trigonal Sr$_2$YO$_3$ (space group P-3m1, #164) (ordered P-3m1 structure with 17% unlike-atom pairs) was studied in GGA-PBEsol, where its incompressibility equals 111 GPa.

Within MACE-MPA-0 (machine-learned potential), rhombohedral Ga$_8$As$_3$Sb$_5$ (space group R3m, #160) is found to have a V/N of 27.6 Å3/atom.